Simulation summary

According to PBE+D3(BJ), WMoS3Te in P3m1 ([1-100]–[0001] shear strain: +2.25%) has a mh* (harmonic average over directions) of 0.844 m_e, a strain energy per atom of 0.691 meV/atom and a shear stress component of 0.530 GPa. At the DFT (PBE) level, MgZnSe2 in P-4m2 (+1% (100) biaxial strain) shows a mh* (harmonic average over directions) of 0.349 m_e, a strain energy per atom of 1.385 meV/atom and a mean biaxial stress (tension positive) of 0.925 GPa.